| Formula | Symmetry | System | Theory | Isotropic ¹³C hyperfine coupling a [MHz] | Axial ¹³C hyperfine coupling b (A∥ = a + 2b) [MHz] | Net spin on the atom (in its Voronoi cell) [electrons] |
|---|---|---|---|---|---|---|
| 3C-SiC | F-43m | Mn on Si's site, 3C polytype, charge 0, spin 3/2, about Cs symmetry, nucleus: C with 3 Si at 1.85 to 1.89 Å and 1 Mn at 1.97 Å, 1.97 Å from the atom with the most spin | DD-PBE0 on HSE06 geometries | -13.9 | -2.39 | -0.071 |